First-principles data

DFT-r2SCAN predicts that K$_2$ZnSi$_2$O$_6$ in C222$_1$ has a one-dimensional r.m.s. amplitude of vibration of potassium atoms at 0 K of 0.064 angstrom, a one-dimensional r.m.s. amplitude of vibration of zinc atoms at 0 K of 0.043 angstrom, a one-dimensional r.m.s. amplitude of vibration of silicon atoms at 0 K of 0.044 angstrom and a one-dimensional r.m.s. amplitude of vibration of oxygen atoms at 0 K of 0.061 angstrom.
DFT-r2SCAN predicts that BaPbGeO$_4$ in P2$_1$2$_1$2$_1$ has a one-dimensional r.m.s. amplitude of vibration of barium atoms at 0 K of 0.038 angstrom, a one-dimensional r.m.s. amplitude of vibration of lead atoms at 0 K of 0.037 angstrom, a one-dimensional r.m.s. amplitude of vibration of germanium atoms at 0 K of 0.037 angstrom and a one-dimensional r.m.s. amplitude of vibration of oxygen atoms at 0 K of 0.065 angstrom.
r2SCAN+U predicts that magnesium nickel iridium oxide (MgNi$_2$IrO$_6$) in R3 has a one-dimensional r.m.s. amplitude of vibration of magnesium atoms at 0 K of 0.049 angstrom, a one-dimensional r.m.s. amplitude of vibration of nickel atoms at 0 K of 0.038 angstrom, a one-dimensional r.m.s. amplitude of vibration of iridium atoms at 0 K of 0.025 angstrom and a one-dimensional r.m.s. amplitude of vibration of oxygen atoms at 0 K of 0.052 angstrom.
DFT-r2SCAN gives scandium sulfide (Sc$_3$S) in Cmcm a one-dimensional r.m.s. amplitude of vibration of scandium atoms at 0 K of 0.047 angstrom and a one-dimensional r.m.s. amplitude of vibration of sulfur atoms at 0 K of 0.052 angstrom.
r2SCAN+U gives GdMnO3 in Pnma a one-dimensional r.m.s. amplitude of vibration of gadolinium atoms at 0 K of 0.031 angstrom, a one-dimensional r.m.s. amplitude of vibration of manganese atoms at 0 K of 0.037 angstrom and a one-dimensional r.m.s. amplitude of vibration of oxygen atoms at 0 K of 0.055 angstrom.
DFT-r2SCAN gives barium phosphide (BaP$_8$) in P$\bar{1}$ a one-dimensional r.m.s. amplitude of vibration of barium atoms at 0 K of 0.042 angstrom and a one-dimensional r.m.s. amplitude of vibration of phosphorus atoms at 0 K of 0.052 angstrom.
DFT-r2SCAN gives SmRuAsO in P4/nmm a one-dimensional r.m.s. amplitude of vibration of samarium atoms at 0 K of 0.032 angstrom, a one-dimensional r.m.s. amplitude of vibration of ruthenium atoms at 0 K of 0.034 angstrom, a one-dimensional r.m.s. amplitude of vibration of arsenic atoms at 0 K of 0.037 angstrom and a one-dimensional r.m.s. amplitude of vibration of oxygen atoms at 0 K of 0.054 angstrom.
DFT-r2SCAN predicts that vanadium cobalt antimonide (V$_4$Co$_5$Sb$_5$) in I$\bar{4}$ has a one-dimensional r.m.s. amplitude of vibration of vanadium atoms at 0 K of 0.039 angstrom, a one-dimensional r.m.s. amplitude of vibration of cobalt atoms at 0 K of 0.037 angstrom and a one-dimensional r.m.s. amplitude of vibration of antimony atoms at 0 K of 0.032 angstrom.
DFT-r2SCAN gives calcium manganese nitride (Ca$_2$MnN$_3$) in P$\bar{1}$ a one-dimensional r.m.s. amplitude of vibration of calcium atoms at 0 K of 0.049 angstrom, a one-dimensional r.m.s. amplitude of vibration of manganese atoms at 0 K of 0.037 angstrom and a one-dimensional r.m.s. amplitude of vibration of nitrogen atoms at 0 K of 0.060 angstrom.
r2SCAN+rVV10 gives Ga4BiAs3 in P-43m a one-dimensional r.m.s. amplitude of vibration of gallium atoms at 0 K of 0.044 angstrom, a one-dimensional r.m.s. amplitude of vibration of bismuth atoms at 0 K of 0.034 angstrom and a one-dimensional r.m.s. amplitude of vibration of arsenic atoms at 0 K of 0.041 angstrom.
r2SCAN+U gives AgCrF4 in P21/c a one-dimensional r.m.s. amplitude of vibration of silver atoms at 0 K of 0.064 angstrom, a one-dimensional r.m.s. amplitude of vibration of chromium atoms at 0 K of 0.039 angstrom and a one-dimensional r.m.s. amplitude of vibration of fluorine atoms at 0 K of 0.065 angstrom.
DFT-r2SCAN predicts that titanium phosphide (Ti$_5$P$_3$) in P6$_3$/mcm has a one-dimensional r.m.s. amplitude of vibration of titanium atoms at 0 K of 0.042 angstrom and a one-dimensional r.m.s. amplitude of vibration of phosphorus atoms at 0 K of 0.045 angstrom.
DFT-r2SCAN gives Ti2O(PO4)2 in C2/m a one-dimensional r.m.s. amplitude of vibration of titanium atoms at 0 K of 0.039 angstrom, a one-dimensional r.m.s. amplitude of vibration of phosphorus atoms at 0 K of 0.038 angstrom and a one-dimensional r.m.s. amplitude of vibration of oxygen atoms at 0 K of 0.057 angstrom.
r2SCAN+rVV10 predicts that indium bromide (InBr$_3$) in C2/m has a one-dimensional r.m.s. amplitude of vibration of indium atoms at 0 K of 0.044 angstrom and a one-dimensional r.m.s. amplitude of vibration of bromine atoms at 0 K of 0.051 angstrom.
r2SCAN+rVV10 gives Ca2Ga2Se2S3 in P-3m1 a one-dimensional r.m.s. amplitude of vibration of calcium atoms at 0 K of 0.050 angstrom, a one-dimensional r.m.s. amplitude of vibration of gallium atoms at 0 K of 0.045 angstrom, a one-dimensional r.m.s. amplitude of vibration of selenium atoms at 0 K of 0.043 angstrom and a one-dimensional r.m.s. amplitude of vibration of sulfur atoms at 0 K of 0.054 angstrom.
r2SCAN+rVV10 gives sodium tin chloride (NaSn$_2$Cl$_5$) in Pnnm a one-dimensional r.m.s. amplitude of vibration of sodium atoms at 0 K of 0.078 angstrom, a one-dimensional r.m.s. amplitude of vibration of tin atoms at 0 K of 0.048 angstrom and a one-dimensional r.m.s. amplitude of vibration of chlorine atoms at 0 K of 0.066 angstrom.
DFT-r2SCAN gives Ni8Ge in I4/mmm a one-dimensional r.m.s. amplitude of vibration of nickel atoms at 0 K of 0.039 angstrom and a one-dimensional r.m.s. amplitude of vibration of germanium atoms at 0 K of 0.038 angstrom.
DFT-r2SCAN gives ThRh2 in P63/mmc a one-dimensional r.m.s. amplitude of vibration of thorium atoms at 0 K of 0.032 angstrom and a one-dimensional r.m.s. amplitude of vibration of rhodium atoms at 0 K of 0.042 angstrom.
DFT-r2SCAN predicts that yttrium copper gold oxide (Y$_2$CuAuO$_4$) in P$\bar{6}$m2 has a one-dimensional r.m.s. amplitude of vibration of yttrium atoms at 0 K of 0.039 angstrom, a one-dimensional r.m.s. amplitude of vibration of copper atoms at 0 K of 0.050 angstrom, a one-dimensional r.m.s. amplitude of vibration of gold atoms at 0 K of 0.037 angstrom and a one-dimensional r.m.s. amplitude of vibration of oxygen atoms at 0 K of 0.055 angstrom.
DFT-r2SCAN predicts that langasite-type La$_3$Ga$_5$HfO$_{14}$ has a one-dimensional r.m.s. amplitude of vibration of lanthanum atoms at 0 K of 0.035 angstrom, a one-dimensional r.m.s. amplitude of vibration of gallium atoms at 0 K of 0.038 angstrom, a one-dimensional r.m.s. amplitude of vibration of hafnium atoms at 0 K of 0.029 angstrom and a one-dimensional r.m.s. amplitude of vibration of oxygen atoms at 0 K of 0.059 angstrom.
r2SCAN+rVV10 gives rubidium thulium sulfide (RbTmS$_2$) in R$\bar{3}$m a one-dimensional r.m.s. amplitude of vibration of rubidium atoms at 0 K of 0.049 angstrom, a one-dimensional r.m.s. amplitude of vibration of thulium atoms at 0 K of 0.034 angstrom and a one-dimensional r.m.s. amplitude of vibration of sulfur atoms at 0 K of 0.051 angstrom.
DFT-r2SCAN gives sodium tin phosphide (Na$_8$SnP$_4$) in Fd$\bar{3}$m a one-dimensional r.m.s. amplitude of vibration of sodium atoms at 0 K of 0.076 angstrom, a one-dimensional r.m.s. amplitude of vibration of tin atoms at 0 K of 0.040 angstrom and a one-dimensional r.m.s. amplitude of vibration of phosphorus atoms at 0 K of 0.057 angstrom.
r2SCAN+rVV10 predicts that ordered Mg$_{0.5}$Cd$_{0.5}$SnP$_2$ in I$\bar{4}$ has a one-dimensional r.m.s. amplitude of vibration of magnesium atoms at 0 K of 0.060 angstrom, a one-dimensional r.m.s. amplitude of vibration of cadmium atoms at 0 K of 0.045 angstrom, a one-dimensional r.m.s. amplitude of vibration of tin atoms at 0 K of 0.039 angstrom and a one-dimensional r.m.s. amplitude of vibration of phosphorus atoms at 0 K of 0.051 angstrom.
DFT-r2SCAN predicts that barium beryllium nitride (BaBe$_2$N$_2$) in I4/mcm has a one-dimensional r.m.s. amplitude of vibration of barium atoms at 0 K of 0.036 angstrom, a one-dimensional r.m.s. amplitude of vibration of beryllium atoms at 0 K of 0.059 angstrom and a one-dimensional r.m.s. amplitude of vibration of nitrogen atoms at 0 K of 0.060 angstrom.